First-principles data

r²SCAN+rVV10 run on K2C6O4Br2·2H2O (P21/c) finished: shortest H–O bond length = 0.97 angstrom, shortest C–O bond length = 1.25 angstrom, nearest-neighbour C–C distance = 1.39 angstrom, shortest C–Br bond length = 1.89 angstrom, shortest K–O bond length = 2.68 angstrom
r²SCAN+rVV10 run on Tl5AcSe4 (C2/m) finished: shortest Tl–Se bond length = 2.96 angstrom, shortest Ac–Se bond length = 3.07 angstrom
DFT-r2SCAN run on Sr2CoB10 (Pbam, no. 55) finished: nearest-neighbour B–B distance = 1.73 angstrom, shortest Co–B bond length = 2.10 angstrom, shortest Sr–B bond length = 2.93 angstrom
DFT-r2SCAN run on Ag3O2(SeO4) (Cmc21, no. 36) finished: shortest Se–O bond length = 1.64 angstrom, shortest Ag–O bond length = 2.03 angstrom
DFT-r2SCAN run on Li6BrCl5 (C2/m) finished: shortest Li–Cl bond length = 2.51 angstrom, shortest Li–Br bond length = 2.66 angstrom
DFT-r2SCAN run on Zr2VMo3 (R-3m, no. 166) finished: nearest-neighbour Mo–Mo distance = 2.66 angstrom, shortest V–Mo bond length = 2.67 angstrom, shortest Zr–V bond length = 3.12 angstrom
r²SCAN+rVV10 run on Fr3Ca2I2Cl5 (I4/mmm, no. 139) finished: shortest Ca–Cl bond length = 2.70 angstrom, shortest Ca–I bond length = 3.12 angstrom, shortest Fr–Cl bond length = 3.72 angstrom
DFT-r2SCAN run on BaPdScS3 (Cmcm, no. 63) finished: shortest Pd–S bond length = 2.35 angstrom, shortest Sc–S bond length = 2.65 angstrom, shortest Ba–S bond length = 3.13 angstrom
DFT-r2SCAN run on CaAg3In2 (Cmcm, no. 63) finished: nearest-neighbour Ag–Ag distance = 2.74 angstrom, shortest Ag–In bond length = 2.78 angstrom, shortest Ca–Ag bond length = 3.10 angstrom
DFT-r2SCAN run on CuZnP2O7 (P-1, no. 2) finished: shortest P–O bond length = 1.50 angstrom, shortest Cu–O bond length = 1.89 angstrom, shortest Zn–O bond length = 1.97 angstrom
DFT-r2SCAN run on LaTiIr2Zn (I-4m2, no. 119) finished: shortest Ir–Zn bond length = 2.57 angstrom, shortest Ti–Ir bond length = 2.57 angstrom, shortest La–Ir bond length = 3.18 angstrom
r²SCAN+rVV10 run on Cs2AgU2S6 (C2/m, no. 12) finished: shortest U–S bond length = 2.66 angstrom, shortest Ag–S bond length = 2.83 angstrom, shortest Cs–S bond length = 3.45 angstrom
DFT-r2SCAN run on Y4MgCu3 (Pmmm, no. 47) finished: shortest Y–Cu bond length = 2.93 angstrom, shortest Y–Mg bond length = 3.08 angstrom
DFT-r2SCAN run on La4N2Se2S (C2/m) finished: shortest La–N bond length = 2.20 angstrom, shortest La–S bond length = 2.91 angstrom, shortest La–Se bond length = 3.22 angstrom
r²SCAN+rVV10 run on Cs2H2Cl3F (Fmm2) finished: shortest H–F bond length = 0.99 angstrom, shortest H–Cl bond length = 1.55 angstrom, shortest Cs–F bond length = 3.42 angstrom
DFT-r2SCAN run on CaRhPdGe2 (I-4m2) finished: shortest Pd–Ge bond length = 2.47 angstrom, shortest Rh–Ge bond length = 2.47 angstrom, shortest Ca–Ge bond length = 3.22 angstrom